DFT results

* Ra3Si2B6O16 (space group No. 2): r2SCAN meta-GGA theoretical SOC-corrected minimum direct gap 5.88 eV
* ScCoNiP2 (space group No. 119): r2SCAN meta-GGA bare Drude plasma energy 2.12 eV, minimum unscreened ħω_p over polarizations 1.82 eV, first (lowest) plasmon energy 19.66 eV, plasmonic figure of merit −ε′/ε″ at 633 nm 0.03, αs (opaque sample) 44 %, visible transmittance T_vis at a film thickness of 10 nm 26 %
* Ga2UBr6 (space group No. 14): r2SCAN+U mean atomic volume 34.9 Å³ per atom
* La6Au2C (space group No. 14): r2SCAN meta-GGA mean atoms-in-molecules (AIM) charge on La 1.07 e, mean atoms-in-molecules (AIM) charge on Au -2.13 e, mean atoms-in-molecules (AIM) charge on C -1.99 e
* CaScAu2Ga2 (space group No. 164): r2SCAN meta-GGA wavelength of the reflectance dip 440 nm, reflectance at the local minimum of the reflection spectrum 42 %
* Na3U2NpN6 (space group No. 12): r2SCAN meta-GGA mean atoms-in-molecules (AIM) charge on Na 0.84 e, mean atoms-in-molecules (AIM) charge on U 2.37 e, mean atoms-in-molecules (AIM) charge on Np 2.17 e, mean atoms-in-molecules (AIM) charge on N -1.57 e
* SrYb2O4 (space group No. 62): r2SCAN shifted to the HSE06 gap long-wavelength refractive index 1.84, ion-clamped dielectric constant 3.38, RI at 589 nm 1.86, birefringence Δn at long wavelengths 0.032, birefringence at 589 nm 0.033, Abbe number 56
* Li2BeH4 (space group No. 121): r2SCAN shifted to the HSE06 gap no(589 nm) 1.67, RI at 589 nm (along c) 1.70
* ZrTa2Mn3 (space group No. 123): r2SCAN meta-GGA magnetic moment on the zirconium atom -0.08 μ_B, magnetic moment on the tantalum atom -0.09 μ_B
* Y2Ni4AgGe3 (space group P-4m2): r2SCAN meta-GGA E_f -0.55 eV atom⁻¹
* SrAg3Ge (space group No. 129): r2SCAN meta-GGA C_abs/V of a small sphere in water (400–700 nm) 21 μm²/μm³, C_abs/V of a small sphere in water (700–1350 nm) 5.0 μm²/μm³
* Ca4AsI5 (space group No. 12): r2SCAN+rVV10 hole effective mass along the b axis 0.39 m_0, effective mass of holes at 4° to the c-axis 5.3 m_0, hole eff. mass (4° from bc-plane normal) 18 m_0
* Zr2NiAl3 (space group R-3m): r2SCAN meta-GGA largest sphere-integrated spin magnetic moment 0.43 μ_B
* NbPd5As (space group No. 123): r2SCAN meta-GGA As quadrupolar coupling constant CQ (absolute value) 48.5 MHz, highest NQR transition frequency for As 24.2 MHz
* SrMg2Ga2 (space group I4/mmm): r2SCAN meta-GGA plasma frequency 5.13 eV, Fermi-surface rms average of vF 7.66 ×10⁵ m/s, product of resistivity and mean free path 14.8 ×10⁻¹⁶ Ω m², ħω_p,min 4.54 eV, plasma frequency along the direction where it is highest 6.14 eV, ρλ along the most favorable axis 10.8 ×10⁻¹⁶ Ω m²
* Ag2Au8Ge (space group No. 123): r2SCAN meta-GGA mean Bader atomic volume of silver 15.3 Å³, mean Bader atomic volume of gold 19.2 Å³, mean Bader atomic volume of germanium 13.7 Å³
* MnPd3 (space group No. 194): r2SCAN meta-GGA fractional change in magnetic moment per fractional change in volume 0.11, bulk modulus under hydrostatic loading 161 GPa
* Sr4F9 (space group No. 139): r2SCAN meta-GGA depth of the opposite-spin VBM below the overall VBM 0.03 eV, fully spin-polarised energy range at the bottom of the conduction band 7.35 eV
* VMn2Zn (space group No. 123): r2SCAN meta-GGA Mn–Zn nearest-neighbor distance 2.61 Å, V–Mn nearest-neighbor distance 2.61 Å
* trigonal Li2ZrF6: r2SCAN+SOC spin splitting of the valence band 0.00 meV, coefficient α of the SOC-induced valence-band spin splitting 0.00 eV Å, CB spin splitting 0.00 meV, spin-splitting coefficient α for conduction electrons 0.00 eV Å
* C26H22Br2N2O2 (space group P-1): r2SCAN+rVV10 m*h (6° off [1−10]) 6.5 m_0, m*h (14° off [110]) 9.0 m_0, hole effective mass mh* at 7° from the (001) normal 28 m_0
* Ba2Mg12Ga7 (space group No. 147): r2SCAN meta-GGA mean atoms-in-molecules (AIM) charge on Ba 1.15 e, mean atoms-in-molecules (AIM) charge on Mg 1.39 e, mean atoms-in-molecules (AIM) charge on Ga -2.72 e
* C15H24Cl2FeN24O8 (space group No. 146): HSE06 hybrid DFT theoretical E_gap 4.27 eV
* In2SiF6 (space group No. 69): r2SCAN+rVV10 Pugh's ratio B/G 2.58, longitudinal sound velocity 2.61 km s⁻¹, shear wave velocity 1.32 km s⁻¹, average sound velocity 1.48 km s⁻¹, Debye temperature (ΘD) 176 K, minimum lattice thermal conductivity 0.46 W m⁻¹ K⁻¹
* NbCoNiIn (space group No. 216): r2SCAN meta-GGA theoretical E_gap 0.00 eV
* Ca2Bi2Se5 (space group No. 164): r2SCAN+rVV10 effective mass of conduction electrons within the a–b plane 0.21 m_0, conduction-band effective mass along c 1.1 m_0
* CaAgScF6 (space group P42nm): r2SCAN meta-GGA energy separation between the two highest valence bands 0.00 eV
* Y3AsTe2 (space group P-3m1): r2SCAN+rVV10 mean atoms-in-molecules (AIM) charge on Y 1.69 e, mean atoms-in-molecules (AIM) charge on As -2.03 e, mean atoms-in-molecules (AIM) charge on Te -1.53 e
* K3NaPa2Se6 (space group No. 12): r2SCAN+rVV10 Pa–Se nearest-neighbor distance 2.71 Å, Na–Se nearest-neighbor distance 3.03 Å, K–Se nearest-neighbor distance 3.23 Å
* HfZrSi2O8 (space group No. 119): r2SCAN meta-GGA occupation n_2p per O atom 5.0, band center ε_2p − E_VBM of occupied O states -2.58 eV
* Y2Zn2In3 (space group No. 63): r2SCAN meta-GGA mean atoms-in-molecules (AIM) charge on Y 1.59 e, mean atoms-in-molecules (AIM) charge on Zn -0.30 e, mean atoms-in-molecules (AIM) charge on In -0.86 e
* Zr4Al (space group No. 87): r2SCAN meta-GGA shear modulus 41.3 GPa, Young modulus 108 GPa, Poisson ratio 0.31, density ρ 6.00 g/cm3, bulk modulus under hydrostatic loading 95.7 GPa, universal anisotropy index A^U 0.52